Computed values

r2SCAN run on CuTa3O8 [Ibam] finished: formation energy = -2.7 eV per atom